Crystal, Case, Theory, Remark, Result
"plasma-free, thermal ALD of MnP-type RhSi on its own Si-terminated (011) face (indexed with b < a < c), dosing [RhCl(CO)2]2 before Si3H8", "doses: 10 Pa for 2 s then 100 Pa for 10 s, with 5 s purges", a mean-field microkinetic model on RPBE//rev-vdW-DF2 (worse than guessing on published processes), "this model missed its lab check; growth from the precursor alone may be false; the model has no sink for the precursor's carbon, so any that stays limits growth; some by-products' volatility is assumed; saturation is unsure, as dense layers rebuild the surface; self-limited growth, off the film's composition", net Rh atom uptake per ALD cycle at 200 °C 0.44 atoms/nm²; net Si atom uptake per ALD cycle at 200 °C 0.24 atoms/nm²
Rh thermal ALD on Rh(100) with Rh(acac)(CO)2 as the precursor and N2H4 as the co-reactant, "doses: 10 Pa for 2 s then 100 Pa for 10 s, with 5 s purges, acac: acetylacetonate", a mean-field microkinetic model on r²SCAN+rVV10//rev-vdW-DF2 (worse than guessing on published processes), "this model missed its lab check; the model has no sink for the precursor's carbon, so any that stays limits growth; saturation is unsure, as dense layers rebuild the surface; self-limited growth, with solid C favoured", net Rh atom uptake per ALD cycle at 300 °C 0.23 atoms/nm²; net Rh atom uptake per ALD cycle at 400 °C 0.95 atoms/nm²